First-principles data

When the etch step (*O)3SiF + H(g) → (*O)2SiF• + *OH (H• breaking the Si-O back bond, from the O side) on (101) surface of α-cristobalite SiO$_2$ with 4.9 fluorine atoms per square nanometer (1.63 nm² cell) is calculated with transition-state theory on HSE06-D3(BJ)//r2SCAN+rVV10 (remark: this method missed its lab check on barriers; a lower path may exist; semilocal DFT tends to lower or remove radicals' barriers), the log10 of the rate of crossing the barrier in s⁻¹ (from the gas at 1 Torr, per free site, 25 °C) is -24.9, the log10 of the rate of crossing the barrier in s⁻¹ (from the gas at 1 Torr, per free site, 250 °C) is -12.0 and the log10 of the rate of crossing the barrier in s⁻¹ (from the gas at 1 Torr, per free site, 600 °C) is -5.1.